With RPBE, we obtain for Mn substituting for Si at the coincidence CoSi<sub>2</sub>–w-AlN interface (Si-terminated CoSi<sub>2</sub>(111), N-terminated AlN(000-1)) (interfacial solute density of one atom per 1.10 nm², 9:13 surface cells in coincidence at 13.9°, AlN side strained by 0.7% and 0.7%) (remark: the same calculation in r2SCAN missed its lab check; an idealized interface, with no sites tried inside the AlN; the conductor would break within itself first) a free-surface minus interface segregation energy per solute atom (Rice-Wang, negative = embrittling), with the solute on the CoSi<sub>2</sub> fracture surface of -0.07 eV. Calculations on the cleavage of AlHI* into AlI* and H* on Al/Cu-terminated η2-CuAl(001) (setting with b shortest and a longest) with rev-vdW-DF2 yield a length of the breaking Al-H bond in the transition state of 2.64 Å, a transition-state imaginary-mode wavenumber with immobile slab atoms, sign dropped of 386 cm^-1, a net adsorbate charge at the transition state from Bader analysis of -0.46 e and a ZPE difference between transition state and initial state of -0.06 eV. With G0W0@ωB97X-D3(BJ)//ωB97X-D3(BJ), we obtain for gaseous Mo(NtBu) (name: (tert-butylimido)molybdenum) (remark: not checked against measurements; a ground state's spin is unsure) a binding energy of occupied level 1 counted down from the HOMO, degenerate levels counted once of 5.8 eV, a binding energy of occupied level 2 counted down from the HOMO, degenerate levels counted once of 7.0 eV, a binding energy of occupied level 3 counted down from the HOMO, degenerate levels counted once of 8.1 eV, a binding energy of occupied level 4 counted down from the HOMO, degenerate levels counted once of 10.4 eV, a binding energy of occupied level 5 counted down from the HOMO, degenerate levels counted once of 12.5 eV and a binding energy of occupied level 6 counted down from the HOMO, degenerate levels counted once of 12.8 eV. With rev-vdW-DF2, we obtain for hydrogen transfer from adsorbed SiHI to the Si-terminated HfSi(210) surface (b < c < a setting) to form adsorbed SiI (remark: this method missed its lab check) a forward barrier E<sub>a</sub>,fwd, referenced to the adsorbed reactant of 0.51 eV.